crystal & space group & case & method & remark & result \\
\hline
Mn$_{3}$Cr$_{5}$Co$_{4}$Ge$_{4}$ & No. 215 & - & LDA (VWN) & doubtful & N(E) within ~0.4 eV of E$_{F}$ 0.684 states/eV per atom; electron spin polarization in an energy window around E$_{F}$ 47.17 %; maximum site-projected spin moment 2.485 Bohr magnetons \\
MAX-phase Zr$_{2}$InN & - & P$_{\mathrm{N}}$, 1 out of 8 & DFT (LDA) & - & N(E) within ~0.4 eV of E$_{F}$ 0.426 states/eV per atom \\
Co$_{3}$CuS$_{8}$ & No. 148 & Se$_{\mathrm{S}}$ (next to 3 Co and 1 S), 1 out of 16 & AM05 & - & N(E) within ~0.4 eV of E$_{F}$ 0.575 states/eV per atom \\
Zr2Mo2C3 & R3m & neutral Zr vacancy (6-fold site), 28-atom cell & hybrid DFT (HSE06) & - & N(E) within ~0.4 eV of E$_{F}$ 0.384 states/eV per atom \\
Ge10Si5C & Pm & Al substituting for Ge (site 3 of 10), 1 in 20 & r²SCAN+SOC & - & N(E) within ~0.4 eV of E$_{F}$ 0.106 states/eV per atom \\
Zr$_{5}$CuSb$_{3}$ & No. 193 & Hf$_{\mathrm{Zr}}$ (8-fold site), 1 out of 20 & DFT (r2SCAN) & - & N(E) within ~0.4 eV of E$_{F}$ 0.547 states/eV per atom \\
TcSi & No. 198 & Zn$_{\mathrm{Si}}$, 1 out of 16 & r²SCAN+SOC & - & N(E) within ~0.4 eV of E$_{F}$ 0.665 states/eV per atom \\
SrCaRu4Ga10 & C2/m & - & HISS & - & N(E) within ~0.4 eV of E$_{F}$ 0.368 states/eV per atom \\
TiWO$_{4}$ & No. 30 & - & SCAN & - & N(E) within ~0.4 eV of E$_{F}$ 0.645 states/eV per atom \\
Li$_{2}$PdSb & No. 216 & V$_{\mathrm{Li}}^{×}$ (next to 4 Li and 4 Sb), cell size N$_{atoms}$ = 32 & hybrid DFT (HSE06) & - & N(E) within ~0.4 eV of E$_{F}$ 0.285 states/eV per atom \\
La$_{4}$Ru$_{4}$SnGeSi$_{2}$ & No. 107 & - & SG4 & - & N(E) within ~0.4 eV of E$_{F}$ 0.717 states/eV per atom \\
YbNi$_{2}$Ge$_{2}$ & No. 139 & - & MS-B86bl & - & N(E) within ~0.4 eV of E$_{F}$ 0.632 states/eV per atom \\
Ba$_{2}$Au$_{3}$Zn$_{4}$Ge & No. 115 & Ag$_{\mathrm{Au}}$ (5-fold site), 6.67% Ag substitution & DFT (PBEsol) & - & N(E) within ~0.4 eV of E$_{F}$ 0.490 states/eV per atom \\
Ni$_{3}$Fe$_{5}$ & No. 65 & - & WC & - & N(E) within ~0.4 eV of E$_{F}$ 1.017 states/eV per atom; electron spin polarization in an energy window around E$_{F}$ -28.35 %; maximum site-projected spin moment 2.495 Bohr magnetons \\
CaZn$_{2}$Ga$_{3}$ & No. 191 & - & DFT (PBEsol) & - & N(E) within ~0.4 eV of E$_{F}$ 0.340 states/eV per atom \\
L21 TiPd$_{2}$Al & - & Hf$_{\mathrm{Ti}}$, 1 out of 8 & DFT (PBEsol) & - & N(E) within ~0.4 eV of E$_{F}$ 0.721 states/eV per atom \\